Within PBEsol, Ga5N2As2Sb [R3m] is found to have a formation energy from the elements of 0.00 eV per atom.

ordered ScTe1.75Se0.25 [Cm, monoclinic] was studied in PBEsol, where its average distance from Te to its 4 nearest neighbors equals 2.978 Å and its average distance from Se to its 4 nearest neighbors equals 2.885 Å.

Within rigid-ion Morse (force field), SrZrGe2O7 [C2] is found to have a bulk elastic modulus of 131 GPa.

LiMn3S4F2 [P-3m1] (-2% uniaxial strain along [11-20]) was studied in HSE06, where its D(E) averaged from about 0.2 eV below to about 0.2 eV above E_F equals 0.119 states/eV per atom, its spin polarisation near the Fermi level equals 100 % and its largest on-site spin moment equals 4.265 μ_B.

MgZn3Si4As8 [P1] was studied in vdW-DF3-opt2, where its calculated direct gap E_g,dir equals 0.977 eV.

ordered Al0.5Ga0.5OCl [Pmm2, orthorhombic] was studied in DD-RSH-CAM, where its calculated energy gap equals 7.61 eV.

NbVRe2 [Fm-3m, cubic] was studied in OFR2, where its D(E) averaged from about 0.2 eV below to about 0.2 eV above E_F equals 0.360 states/eV per atom and its average electron speed at the Fermi level equals 4.056 10⁵ m/s.

ordered In0.5Ga0.5Te [I4/mcm, tetragonal] (-1.5% uniaxial strain along [100]) was studied in Hartree-Fock+SOC, where its strain energy per atom equals 0.428 meV per atom and its tension-positive uniaxial stress equals -0.235 GPa.